- rhombohedral AlSe [#160]: HSE06 calculated band gap 1.9 eV
- monoclinic Ba8In8O19 [#8]: DD-r²SCANH with spin-orbit coupling calculated band gap 3.3 eV
- triclinic Sr8Cr7WO32 [#1]: evGW0 calculated band gap 5.8 eV
- Ca2Ni7AlP3 [I-4m2]: r2SCAN calculated band gap 0.0 eV
- SiSe [Pnma]: HSE06+D3 calculated band gap 0.7 eV
- tetragonal CaFePH [#129]: r2SCAN calculated band gap 0.0 eV
- monoclinic SrLaNiRuO6 [#8]: HSE06 calculated band gap 2.6 eV
- Sr2MgTeO6 [C2/m]: r²SCANh calculated band gap 4.6 eV
- monoclinic Zn3Mo2O9 [#11], start: r²SCAN: GW (G0W0@r²SCAN) calculated band gap 5.8 eV
- hexagonal Ca3Ir(CN)3 [#176]: HSE06 calculated band gap 1.4 eV
- trigonal Ge3SiO8 [#154]: r²SCAN0 calculated band gap 7.2 eV
- monoclinic K16GeSi7Se8S16 [#8]: HSE06 calculated band gap 3.3 eV
- monoclinic Sr7Mg16CdP16 [#8], non-spin-polarized: r²SCANh calculated band gap 1.9 eV
- Ag2MgGeO4 [I-4]: HSE06 calculated band gap 2.0 eV
- orthorhombic HoSBr [#59], start: r²SCAN: GW (G0W0@r²SCAN) (remark: 4f levels left out) calculated band gap 4.7 eV
- orthorhombic BaCu2SnSe4 [#40]: HSE06 calculated band gap 1.5 eV [experimental value: band gap 1.8 eV]